{"formula": "Mo1 S1 Te1", "sg": "Cm", "case": "sheet, 3 monolayers", "xc": "PBE+D3(BJ)", "cleavage energy [J/m²]": 0.5}
{"formula": "ScCu2InO4", "sg": "P-3m1", "xc": "WC", "conduction-band effective mass [m₀]": 0.49}
{"formula": "Ca1 Mg2 Sb2", "sg": "P-3m1", "case": "(0001)-oriented surface, 14.9 Å thick", "xc": "PBE", "IP [eV]": 3.6}
{"formula": "ordered HgSe0.4Te0.6", "sg": "Imm2", "case": "(1 0 0)-oriented surface, 4.6 Å thick", "xc": "PBE", "IP [eV]": 5.2}
{"formula": "CsAuBr3 perovskite", "sg": "I4/mmm", "case": "neutral Cs vacancy, 30-atom cell, from the pure elements", "xc": "PBE", "ΔEf [eV]": 4.5}
{"formula": "SnSiS2Se2", "sg": "C2", "case": "Ga substituting for Si, under +3% of biaxial strain in the (001) plane ({110} on the underlying tetragonal axes), 1 in 5", "xc": "PBEsol", "remark": "doubtful: the moment doesn't fit the electron count, so bands are partly filled on this k-mesh", "M_tot per cell [μ_B]": 0.722, "maximum site-projected spin moment [μ_B]": 0.102}
{"formula": "V4Fe4BiSb3", "sg": "P-43m", "xc": "PBEsol", "volume [Å³/atom]": 16}
{"formula": "I1 N1 Ti1", "case": "sheet", "xc": "PBEsol", "E_vac − E_CBM [eV]": 5.3}